First-principles data

compound, system, method, remark, result
"O-covered GaAs(110) at a coverage of 2.2 O atoms/nm², starting from the clean surface", "reaction 1/2 O2(g) → O(surface), 1.35 nm² slab cell", RPBE//r²SCAN+rVV10, "r2SCAN+rVV10 missed its lab check on metals; a rebuilt layer, which a real surface needn't reach", mean ΔE_rxn from zero up to this coverage -2.19 eV; mean energy of reaction for raising the coverage from 0.7 per nm² to this value -2.44 eV
"dimerized Ge(100)-(2×1) surface with one H per dimer atom, after 12.5 O/nm² are adsorbed", "reaction H2O(g) → O(surface) + H2(g), 1.28 nm² slab cell", (RPA+rSE)@PBEsol//r²SCAN+rVV10, "r2SCAN+rVV10 missed its lab check on metals; a rebuilt layer, which a real surface needn't reach", mean ΔE_rxn from zero up to this coverage -0.48 eV
"initially unpassivated silicon (111), 2×2 adatom model with rest atoms, after adsorbing 5.2 fluorine atoms per nm²", "reaction 1/2 F2(g) → F(surface), 1.53 nm² slab cell", r²SCAN+rVV10, "this method missed its lab check on metals; a rebuilt layer, which a real surface needn't reach", mean ΔE_rxn from zero up to this coverage -4.78 eV; mean energy of reaction for raising the coverage from 3.9 per nm² to this value -4.60 eV
"(0001) surface of GaN, three quarters of its topmost gallium atoms capped by NH2 and the remainder by NH3, following adsorption of 1.9 HF per square nanometer", "reaction HF(g) → HF(surface, split or whole), 1.05 nm² slab cell", RPBE//r²SCAN+rVV10, not checked against measurements; the polar slab has an unscreened field, mean ΔE_rxn from zero up to this coverage -1.44 eV; mean energy of reaction for raising the coverage from 1.0 per nm² to this value -1.33 eV
Rh(111) + 1.3 N/nm² (adsorbed on the bare surface), "reaction N(g) → N(surface), 0.75 nm² slab cell", RPBE//r²SCAN+rVV10, r2SCAN+rVV10 missed its lab check; its electronic state is in doubt; r2SCAN+rVV10's magnetism here may be an artefact, mean ΔE_rxn from zero up to this coverage -5.09 eV
initially clean β-Si3N4(10-10) with 2.3 N/nm² replaced by Br (3 Br per N), "reaction N(surface) + 3/2 Br2(g) → 3 Br(surface) + 1/2 N2(g), 1.32 nm² slab cell", HSE06//r²SCAN+rVV10, "not checked against measurements; a rebuilt layer, which a real surface needn't reach", mean ΔE_rxn from zero up to this coverage -4.90 eV